DFT results

Formula, Space group, Theory, Remark, Result
Al6PAs5, Cm, PET-OMAD-S (machine-learned potential), -, Hill shear modulus 37.04 GPa; polycrystalline Young's modulus (Hill) 94.44 GPa; Voigt-Reuss-Hill Poisson ratio ν_VRH 0.275; empirical Vickers hardness estimate 5.594 GPa; longitudinal sound velocity vl (polycrystalline) 5.840 km s⁻¹; transverse sound velocity vt of the polycrystalline aggregate 3.255 km s⁻¹
MnPd5, C2/m, PET-OMat-S (machine-learned potential), not the ground state, Hill shear modulus 48.23 GPa; polycrystalline Young's modulus (Hill) 127.5 GPa; maximum zone-centre vibrational frequency of the computational cell 212.1 1/cm; Voigt-Reuss-Hill Poisson ratio ν_VRH 0.322; longitudinal sound velocity vl (polycrystalline) 4.140 km s⁻¹; transverse sound velocity vt of the polycrystalline aggregate 2.120 km s⁻¹
MgRhSb, F-43m, PET-OMat-S (machine-learned potential), -, Hill shear modulus 32.73 GPa; polycrystalline Young's modulus (Hill) 87.68 GPa; elastic tensor component C11 129.8 GPa; elastic tensor component C12 71.88 GPa; elastic tensor component C44 35.53 GPa; Voigt-Reuss-Hill Poisson ratio ν_VRH 0.340
Ni6Si7Ge, Pm, PET-OMat-S (machine-learned potential), -, Hill shear modulus 45.00 GPa; polycrystalline Young's modulus (Hill) 122.8 GPa; maximum zone-centre vibrational frequency of the computational cell 400.5 1/cm; ΔE_mix vs. R-3m Ni3Si4 and R-3m Ni3Ge4 16.91 meV per atom; Voigt-Reuss-Hill Poisson ratio ν_VRH 0.364; longitudinal sound velocity vl (polycrystalline) 6.157 km s⁻¹
Ca3Ag3As2P, P-62m, GGA-PBEsol, -, Hill shear modulus 43.82 GPa; polycrystalline Young's modulus (Hill) 109.3 GPa; elastic tensor component C11 128.3 GPa; elastic tensor component C12 43.55 GPa; elastic tensor component C13 44.60 GPa; elastic tensor component C33 128.0 GPa
MgScHfFe, P4mm, PET-OMat-S (machine-learned potential), -, Hill shear modulus 24.96 GPa; polycrystalline Young's modulus (Hill) 65.93 GPa; elastic tensor component C11 146.6 GPa; elastic tensor component C12 25.93 GPa; elastic tensor component C13 59.74 GPa; elastic tensor component C33 53.49 GPa
Cs2MnBr6, Fm-3m, PET-OMat-S (machine-learned potential), -, Hill shear modulus 3.53 GPa; polycrystalline Young's modulus (Hill) 9.12 GPa; elastic tensor component C11 11.04 GPa; elastic tensor component C12 5.50 GPa; elastic tensor component C44 4.14 GPa; Voigt-Reuss-Hill Poisson ratio ν_VRH 0.293
Hf6In5Sb, Cmmm, PET-OMat-S (machine-learned potential), -, Hill shear modulus 39.07 GPa; polycrystalline Young's modulus (Hill) 103.2 GPa; Voigt-Reuss-Hill Poisson ratio ν_VRH 0.321; longitudinal sound velocity vl (polycrystalline) 3.635 km s⁻¹; transverse sound velocity vt of the polycrystalline aggregate 1.867 km s⁻¹; Debye temperature ΘD from the average sound velocity 222.8 K
Be4Si4SbNAs6, P1, PET-OMat-S (machine-learned potential), -, Hill shear modulus 53.56 GPa; polycrystalline Young's modulus (Hill) 130.4 GPa; maximum zone-centre vibrational frequency of the computational cell 617.7 1/cm; ΔE_mix vs. C2 Be2Si2NAs3 and C2 Be2Si2SbAs3 66.56 meV per atom; Voigt-Reuss-Hill Poisson ratio ν_VRH 0.218; longitudinal sound velocity vl (polycrystalline) 5.973 km s⁻¹
rhombohedral BiI3, -, HSE06+D3(BJ), -, Hill shear modulus 8.57 GPa; polycrystalline Young's modulus (Hill) 21.61 GPa; elastic tensor component C11 30.25 GPa; elastic tensor component C12 9.62 GPa; elastic tensor component C13 8.13 GPa; elastic tensor component C33 24.13 GPa
TaNb3Au8, Immm, PET-OMat-S (machine-learned potential), -, Hill shear modulus 65.54 GPa; polycrystalline Young's modulus (Hill) 175.5 GPa; maximum zone-centre vibrational frequency of the computational cell 188.6 1/cm; ΔE_mix vs. P6/mmm NbAu2 and P6/mmm TaAu2 0.210 meV per atom; Voigt-Reuss-Hill Poisson ratio ν_VRH 0.339; longitudinal sound velocity vl (polycrystalline) 4.087 km s⁻¹
LaY3Sc4Pt8, I4/mmm, PET-MAD-S 1.6 (machine-learned potential), -, Hill shear modulus 30.21 GPa; polycrystalline Young's modulus (Hill) 82.62 GPa; maximum zone-centre vibrational frequency of the computational cell 247.3 1/cm; ΔE_mix vs. P4/mmm YScPt2 and P4/mmm LaScPt2 9.753 meV per atom; Voigt-Reuss-Hill Poisson ratio ν_VRH 0.367; longitudinal sound velocity vl (polycrystalline) 3.573 km s⁻¹
Hf5Co4Zn, P4/mmm, r²SCAN, doubtful, Hill shear modulus 78.60 GPa; polycrystalline Young's modulus (Hill) 199.6 GPa; elastic tensor component C11 247.0 GPa; elastic tensor component C12 90.63 GPa; elastic tensor component C13 100.2 GPa; elastic tensor component C33 224.4 GPa
In8TeS2Se5, Pm, rVV10, -, Hill shear modulus 13.71 GPa; polycrystalline Young's modulus (Hill) 35.25 GPa; Voigt-Reuss-Hill Poisson ratio ν_VRH 0.286
BaPdCuGa, R3m, MACE-MPA-0 (machine-learned potential), -, Hill shear modulus 18.96 GPa; polycrystalline Young's modulus (Hill) 49.74 GPa; elastic tensor component C11 94.04 GPa; elastic tensor component C12 45.25 GPa; elastic tensor component C13 14.75 GPa; elastic tensor component C33 71.69 GPa
MgGeAsP, I2_12_12_1, HSE06, -, Hill shear modulus 32.69 GPa; polycrystalline Young's modulus (Hill) 84.30 GPa; Voigt-Reuss-Hill Poisson ratio ν_VRH 0.289; longitudinal sound velocity vl (polycrystalline) 5.514 km s⁻¹; transverse sound velocity vt of the polycrystalline aggregate 3.002 km s⁻¹; Debye temperature ΘD from the average sound velocity 349.5 K
MgPb2SSe2, P3m1, PET-OMat-S (machine-learned potential), -, Hill shear modulus 25.15 GPa; polycrystalline Young's modulus (Hill) 64.48 GPa; elastic tensor component C11 75.81 GPa; elastic tensor component C12 33.43 GPa; elastic tensor component C13 36.31 GPa; elastic tensor component C33 80.53 GPa
KZrF5, Immm, GGA-PBEsol, -, Hill shear modulus 12.12 GPa; polycrystalline Young's modulus (Hill) 31.79 GPa; Voigt-Reuss-Hill Poisson ratio ν_VRH 0.311; longitudinal sound velocity vl (polycrystalline) 4.091 km s⁻¹; transverse sound velocity vt of the polycrystalline aggregate 2.143 km s⁻¹
HfCoPt2, P4/mmm, PET-OMat-S (machine-learned potential), -, Hill shear modulus 112.8 GPa; polycrystalline Young's modulus (Hill) 289.1 GPa; elastic tensor component C11 318.1 GPa; elastic tensor component C12 172.6 GPa; elastic tensor component C13 163.7 GPa; elastic tensor component C33 346.4 GPa
MgCu2SiSSe3, Cm, PET-OMat-S+D3(BJ) (machine-learned potential), -, Hill shear modulus 24.62 GPa; polycrystalline Young's modulus (Hill) 66.26 GPa; Voigt-Reuss-Hill Poisson ratio ν_VRH 0.346; longitudinal sound velocity vl (polycrystalline) 4.810 km s⁻¹; transverse sound velocity vt of the polycrystalline aggregate 2.336 km s⁻¹; Debye temperature ΘD from the average sound velocity 284.9 K
In2Al5As6Sb, R3m, SevenNet-0+D3(BJ) (machine-learned potential), -, Hill shear modulus 22.86 GPa; polycrystalline Young's modulus (Hill) 61.10 GPa; elastic tensor component C11 95.96 GPa; elastic tensor component C12 44.40 GPa; elastic tensor component C13 42.13 GPa; elastic tensor component C33 111.9 GPa
Y3Ag2Al, P-3m1, PET-OMat-S (machine-learned potential), -, Hill shear modulus 26.83 GPa; polycrystalline Young's modulus (Hill) 70.54 GPa; elastic tensor component C11 103.5 GPa; elastic tensor component C12 48.34 GPa; elastic tensor component C13 38.82 GPa; elastic tensor component C33 111.3 GPa
Ti4C3Bi, P6_3/mmc, GFN1-xTB (tight binding), -, Hill shear modulus 62.22 GPa; polycrystalline Young's modulus (Hill) 166.2 GPa; elastic tensor component C11 281.1 GPa; elastic tensor component C12 116.4 GPa; elastic tensor component C13 114.5 GPa; elastic tensor component C33 264.0 GPa
Ba3SrCu2O6, C2, MACE-MPA-0 (machine-learned potential), -, Hill shear modulus 43.78 GPa; polycrystalline Young's modulus (Hill) 112.2 GPa; maximum zone-centre vibrational frequency of the computational cell 457.4 1/cm; ΔE_mix vs. Immm Ba2CuO3 and Immm Sr2CuO3 16.60 meV per atom; Voigt-Reuss-Hill Poisson ratio ν_VRH 0.282; longitudinal sound velocity vl (polycrystalline) 4.939 km s⁻¹